formula, symmetry, case, functional, result
Pt2B, Pnnm, -, r2SCAN, crystal density 16.95 g/cm3; mean nearest-neighbour distance 2.156 angstrom; cell length a 4.248 angstrom; cell parameter along the b axis 5.634 angstrom; length of lattice vector c 3.281 angstrom; avg. distance from Pt to its 3 NNs 2.162 angstrom
Sn2CdGeSeSTe2, Pm, 1 + 1 superlattice, r2SCAN, average DOS within approximately ±0.4 eV of the Fermi level 0.156 states/eV per atom
CsRbC2N2, Pc, 2 + 2 superlattice, HSE06, avg. distance from Cs to its 8 NNs 3.424 angstrom; avg. distance from Rb to its 8 NNs 3.316 angstrom
Co4Rh, I4/m, -, PET-OMat-S (machine-learned potential), volume 12 Å³/atom
CoPtNiSi3, R3m, -, r2SCAN, average DOS within approximately ±0.4 eV of the Fermi level 0.456 states/eV per atom
CrHfCN, I-4m2, 1 + 1 superlattice, HSE06, average DOS within approximately ±0.4 eV of the Fermi level 0.124 states/eV per atom; spin polarization near the Fermi level 14.06 %; largest on-site spin moment 2.524 μB
CsNaZn2AsP, P4mm, 1 + 1 superlattice, PET-OMat-S (machine-learned potential), volume 26 Å³/atom
Sc2Zr3Ti3P4, Pmm2, 1 + 1 superlattice, r2SCAN, crystal density 5.102 g/cm3; mean nearest-neighbour distance 2.667 angstrom; cell length a 3.760 angstrom; cell parameter along the b axis 3.766 angstrom; length of lattice vector c 14.51 angstrom; avg. distance from Ti to its 5 NNs 2.680 angstrom